Task: estimate the DD-r2SCAN result for the cadmium-vacancy pair (CdGa–VGa) in wurtzite GaN (net spin 3 μB at charge -1 and 2 μB at charge -2) (remark: the spin is unsure; the pair isn't bound at some charges).
Answer: transition level above valence band (-1/-2) 2.00 eV and transition level below conduction band (-1/-2) 1.69 eV

Task: estimate the HSE06 hybrid DFT result for free-standing 2H-MoS2 monolayer with an Re interstitial inside the layer (remark: the same atoms are lower as another defect; such values missed their lab check).
Answer: transition level above valence band (+1/0) 0.86 eV, transition level below conduction band (+1/0) 1.36 eV, transition level relative to the vacuum level (+1/0) -5.51 eV, transition level above valence band (0/-1) 1.98 eV, transition level below conduction band (0/-1) 0.25 eV and transition level relative to the vacuum level (0/-1) -4.40 eV

Q: What does r2SCAN with HSE06 band edges give for interstitial Ag in rutile MgF2 (space group P42/mnm) (remark: a lower state may be missing; less sure for a partly filled d or f shell; an unsure finite-size correction; the host's gap may be too narrow; the guest may have taken a host atom's site)?
A: The transition level above valence band (+2/+1) is 2.31 eV and the transition level below conduction band (+2/+1) is 7.16 eV.

Q: What does HISS give for the indium-vacancy pair (InGe–VGe) in Ge-I (net spin 1 μB at charge 0 and 0 μB at charge -1) (remark: it has rearranged away from the named sites; the spin is unsure; this method missed its lab check)?
A: The transition level above valence band (0/-1) is 0.26 eV and the transition level below conduction band (0/-1) is 0.80 eV.